Calculated properties

crystal & symmetry & method & result \\
\hline
PdSiSe3 & C2/m & r²SCAN+rVV10 & average bond length from Si to its 4 closest atoms 2.295 angstrom \\
Zn$_3$SnSi$_2$O$_9$ & C2, monoclinic & HSE06 hybrid DFT & average bond length from Si to its 4 closest atoms 1.646 angstrom; average bond length from Sn to its 4 closest atoms 1.945 angstrom \\
SnGeSi$_8$ & Cm, monoclinic & r2SCAN meta-GGA & average bond length from Si to its 4 closest atoms 2.396 angstrom \\
Au$_4$Mg$_2$SiGeS$_6$Se$_2$ & Cm, monoclinic & HSE06 hybrid DFT & average bond length from Si to its 4 closest atoms 2.180 angstrom; average bond length from Ge to its 4 closest atoms 2.269 angstrom \\
SnSi & Cm, monoclinic & r2SCAN meta-GGA & average bond length from Si to its 4 closest atoms 2.516 angstrom \\
Pb$_2$Si$_7$Ge & Cm, monoclinic & r2SCAN meta-GGA & average bond length from Si to its 4 closest atoms 2.434 angstrom; average bond length from Ge to its 4 closest atoms 2.596 angstrom \\
LiAlSiGeO$_6$ & P2, monoclinic & DFT (PBEsol) & average bond length from Si to its 4 closest atoms 1.624 angstrom; average bond length from Ge to its 4 closest atoms 1.734 angstrom \\
Cu$_4$Co$_2$SiGeO$_{10}$ & Cm, monoclinic & r2SCAN meta-GGA & average bond length from Si to its 4 closest atoms 1.642 angstrom; average bond length from Ge to its 4 closest atoms 1.761 angstrom \\
HfSiGe5C7 & Cm & r2SCAN meta-GGA & average bond length from Si to its 4 closest atoms 1.918 angstrom; average bond length from Ge to its 4 closest atoms 1.989 angstrom \\
SiGe$_3$C$_4$ & Cm, monoclinic & HSE06 hybrid DFT & average bond length from Si to its 4 closest atoms 1.906 angstrom; average bond length from Ge to its 4 closest atoms 1.968 angstrom \\